Calculated properties

Calculations on the initial uptake of tricarbonyl(trimethylenemethane)ruthenium with no inhibitor on bare Pt(111) as against amorphous SiO2 with 4.1 × 10¹⁴ OH/cm² (precursor at 10 Pa) with transition-state theory on optB88-vdW//r2SCAN+rVV10 (no better than guessing on published processes) (remark: r2SCAN+rVV10 missed its lab check on sticking probabilities; first steps on ideal surfaces, not a film's selectivity; one patch of a glass that a learned potential made; the limits are for a further step that takes 1 s or no time; the reference surface relaxed to a lower form; the slab has a lower form; this approach missed its lab check on selectivity; uptake on Pt(111) may be too high) yield a lower bound on log10 of the ratio of uptake rates, Pt(111) to SiO2, at 250 °C of 4.7, a lower bound on log10 of the ratio of uptake rates, Pt(111) to SiO2, at 350 °C of 4.8, an upper limit of the common logarithm of the uptake rate on Pt(111) divided by that on SiO2, 250 °C of 6.9 and an upper limit of the common logarithm of the uptake rate on Pt(111) divided by that on SiO2, 350 °C of 8.7.